## HfZrO4 (Pc), Cu on Hf's site, polar orthorhombic phase, Hf and Zr in alternate (001) planes, charge 0, spin 3/2, about C1 symmetry
DD-PBE0 on HSE06 geometries results
remark: a lower, rearranged state exists
combined contribution of all copper atoms to the net spin magnetisation: 1.00 electrons
combined contribution of all hafnium atoms to the net spin magnetisation: -0.01 electrons
combined contribution of all oxygen atoms to the net spin magnetisation: 2.02 electrons
combined contribution of all zirconium atoms to the net spin magnetisation: -0.01 electrons